Calculated properties

hcp titanium, Au_Ti, 1/36 substitution by r2SCAN+rVV10 => energy of substitution -0.80 eV